Formula	Space group	Case	Theory	Result
rhenium platinum oxide RePt$_{3}$O$_{6}$	Cmmm	same cell size and shape as MnPt$_{3}$O$_{6}$	DFT-HSE06	N(E) within ~0.2 eV of E$_{F}$ 0.334 states/eV per atom
indium germanide In$_{2}$Ge	Fm$\bar{3}$m	-	vdW-DF-cx	heat of formation 0.11 eV atom⁻¹
ordered AlAs$_{0.4}$Sb$_{0.6}$	R$\bar{3}$m	-	TM	calculated band gap E$_{g}$ 0.00 eV
RuPd5	C2/m	+1.6% uniaxial strain along [100]	DFT-PBEsol	average volume per atom 14.4 Å3/atom